formula	symmetry	method	remark	result
Rb2AgInF6	C2/c	r²SCAN	-	E_f -2.57 eV per atom
Ruddlesden–Popper NaPrTiO₄	-	r²SCAN	4f moments left out	magnetic moment 0.00 Bohr magnetons per atom